BaAu2Bi4 [Cmmm] was studied in optB88-vdW, where its density of electronic states g(E) within roughly 0.2 eV on either side of the Fermi level equals 0.484 states/eV per atom. Within r2SCAN+D3(BJ), In4NPAs2 [P3m1] (at 1 GPa) is found to have a density of electronic states g(E) within roughly 0.2 eV on either side of the Fermi level of 0.079 states/eV per atom. LiScTaCoCu2Al3 [Pm] (+0.8% biaxial strain in the (001) plane) was studied in DFT (PBEsol), where its density of electronic states g(E) within roughly 0.2 eV on either side of the Fermi level equals 0.711 states/eV per atom, its E_strain equals 0.855 meV per atom and its average in-plane stress (tensile positive) equals 1.069 GPa. Within r2SCAN meta-GGA, Ir3Pt [#139] is found to have a density of electronic states g(E) within roughly 0.2 eV on either side of the Fermi level of 1.136 states/eV per atom. Ce2CuRuSi2 [#115] was studied in PBEsol+SOC (remark: doubtful: the run may have ended in a false, metastable or unconverged electronic or spin state), where its density of electronic states g(E) within roughly 0.2 eV on either side of the Fermi level equals 2.171 states/eV per atom, its maximum atom-resolved spin moment equals 0.475 μ_B and its maximum absolute site-resolved orbital moment m_orb equals 0.263 μ_B. Within r2SCAN meta-GGA, TiSnS2Se2 [Cm] (-1.6% uniaxial strain along [010]) is found to have a density of electronic states g(E) within roughly 0.2 eV on either side of the Fermi level of 0.183 states/eV per atom. Ti7Mn2 [#12] (+1.6% (001) biaxial strain, out-of-plane dimension fixed) was studied in r2SCAN meta-GGA, where its density of electronic states g(E) within roughly 0.2 eV on either side of the Fermi level equals 0.925 states/eV per atom, its E_strain equals 7.549 meV per atom and its average in-plane stress (tensile positive) equals 5.018 GPa. Within DFT (PBEsol), HfCrCN [#156] (remark: not the ground state) is found to have a density of electronic states g(E) within roughly 0.2 eV on either side of the Fermi level of 0.330 states/eV per atom, a spin polarization around the Fermi energy of 3.26 % and a maximum atom-resolved spin moment of 2.075 μ_B. Within revTPSS, ZrIr2Au [#123] (ε_[001] = +2%, uniaxial) is found to have a density of electronic states g(E) within roughly 0.2 eV on either side of the Fermi level of 0.783 states/eV per atom and a Fermi velocity averaged over the Fermi surface of 3.263 10⁵ m/s. Within mBEEF, Sn3Te4 [#12] (under 4.5 GPa) is found to have a density of electronic states g(E) within roughly 0.2 eV on either side of the Fermi level of 0.332 states/eV per atom. Within MS-B86bl, Au2InBi2 [#194] (under 4 GPa) is found to have a density of electronic states g(E) within roughly 0.2 eV on either side of the Fermi level of 0.318 states/eV per atom. HfRu2TiN2 [Pm] was studied in SCAN, where its density of electronic states g(E) within roughly 0.2 eV on either side of the Fermi level equals 0.338 states/eV per atom. Pd5Li2Sb [#139] (at the lattice parameters of Pd5Cu2Sb) was studied in OFR2, where its density of electronic states g(E) within roughly 0.2 eV on either side of the Fermi level equals 0.390 states/eV per atom. Sc5Sn4 [#12] was studied in DFT (PBEsol), where its density of electronic states g(E) within roughly 0.2 eV on either side of the Fermi level equals 0.728 states/eV per atom, its modulus of rigidity (Hill average) equals 40.50 GPa, its modulus of elasticity (Hill average) equals 103.0 GPa, its Hill-averaged Poisson ratio equals 0.271, its longitudinal sound velocity v_l (polycrystalline) equals 4.707 km/s and its isotropic aggregate V_S equals 2.638 km/s. HfSn2Se6 [#148] (under biaxial strain of -1% in the (0001) plane) was studied in rev-vdW-DF2, where its density of electronic states g(E) within roughly 0.2 eV on either side of the Fermi level equals 0.171 states/eV per atom, its E_strain equals 1.403 meV per atom and its average in-plane stress (tensile positive) equals -0.961 GPa. Within HSE06 hybrid DFT, TiIr [P4/mmm] (+0.8% uniaxial strain along [110]) is found to have a density of electronic states g(E) within roughly 0.2 eV on either side of the Fermi level of 0.586 states/eV per atom, a Fermi velocity averaged over the Fermi surface of 5.736 10⁵ m/s, an E_strain of 0.563 meV per atom and a uniaxial stress σ (positive in tension) of 1.454 GPa. NbV2Si [Ama2] (+0.5% biaxial strain in the (100) plane) was studied in r2SCAN meta-GGA, where its density of electronic states g(E) within roughly 0.2 eV on either side of the Fermi level equals 1.284 states/eV per atom, its E_strain equals 1.190 meV per atom and its average in-plane stress (tensile positive) equals 1.821 GPa. Pt2Al3 [P-3m1] (+1.5% shear strain between [0001] and [1-100]) was studied in HSE03, where its density of electronic states g(E) within roughly 0.2 eV on either side of the Fermi level equals 0.157 states/eV per atom. WAlSe4 [#65] was studied in DFT-LDA, where its density of electronic states g(E) within roughly 0.2 eV on either side of the Fermi level equals 0.726 states/eV per atom. AuInSe2 [R-3m] was studied in r2SCAN meta-GGA, where its density of electronic states g(E) within roughly 0.2 eV on either side of the Fermi level equals 0.424 states/eV per atom and its Fermi velocity averaged over the Fermi surface equals 5.566 10⁵ m/s. CsRbIrCl4Br2 [#119] was studied in PBEsol+SOC (remark: doubtful), where its density of electronic states g(E) within roughly 0.2 eV on either side of the Fermi level equals 0.497 states/eV per atom, its maximum atom-resolved spin moment equals 0.121 μ_B and its maximum absolute site-resolved orbital moment m_orb equals 0.207 μ_B. Within DFT (PBEsol), SnTe2 [Pnnm] is found to have a density of electronic states g(E) within roughly 0.2 eV on either side of the Fermi level of 0.383 states/eV per atom. Within AM05, Ag3Ni [#123] is found to have a density of electronic states g(E) within roughly 0.2 eV on either side of the Fermi level of 0.601 states/eV per atom and a Fermi velocity averaged over the Fermi surface of 5.020 10⁵ m/s. Within r2SCAN meta-GGA, DyCuPb [P63mc] is found to have a density of electronic states g(E) within roughly 0.2 eV on either side of the Fermi level of 1.604 states/eV per atom, a spin polarization around the Fermi energy of -92.53 % and a maximum atom-resolved spin moment of 4.727 μ_B. Cu4AgGa [Cmmm] was studied in GAM, where its density of electronic states g(E) within roughly 0.2 eV on either side of the Fermi level equals 0.303 states/eV per atom. HfPd8 [#139] (ε_[001] = +1%, uniaxial) was studied in HSE06 hybrid DFT, where its density of electronic states g(E) within roughly 0.2 eV on either side of the Fermi level equals 0.625 states/eV per atom, its E_strain equals 0.356 meV per atom and its uniaxial stress σ (positive in tension) equals 0.650 GPa. Within rSCAN, L12 TiAl3 (+1.5% (001) biaxial strain, out-of-plane dimension fixed) is found to have a density of electronic states g(E) within roughly 0.2 eV on either side of the Fermi level of 0.567 states/eV per atom, a Fermi velocity averaged over the Fermi surface of 5.307 10⁵ m/s, an E_strain of 5.417 meV per atom and an average in-plane stress (tensile positive) of 3.883 GPa. La3Fe2O3P2 [#139] was studied in WC, where its density of electronic states g(E) within roughly 0.2 eV on either side of the Fermi level equals 0.389 states/eV per atom. Within r2SCAN meta-GGA, In4NAs3 [#25] (under biaxial strain of +0.75% in the (001) plane) is found to have a density of electronic states g(E) within roughly 0.2 eV on either side of the Fermi level of 0.028 states/eV per atom, an E_strain of 0.642 meV per atom and an average in-plane stress (tensile positive) of 0.620 GPa. Within GAM, A15 Cr3Ru [#223] (remark: doubtful: the average over energy may be far from the value at the Fermi level itself, and can even change the other way) is found to have a density of electronic states g(E) within roughly 0.2 eV on either side of the Fermi level of 1.533 states/eV per atom. HfTiAu2 [C2/m] (+3.6% uniaxial strain along [100], other dimensions held) was studied in r2SCAN meta-GGA, where its density of electronic states g(E) within roughly 0.2 eV on either side of the Fermi level equals 0.497 states/eV per atom, its spin polarization around the Fermi energy equals 15.26 %, its maximum atom-resolved spin moment equals 1.257 μ_B, its E_strain equals 16.89 meV per atom and its uniaxial stress σ (positive in tension) equals 7.931 GPa. Pb3Ge7 [#119] (at the lattice parameters of Sn3Ge7) was studied in DFT (PBEsol), where its density of electronic states g(E) within roughly 0.2 eV on either side of the Fermi level equals 0.200 states/eV per atom.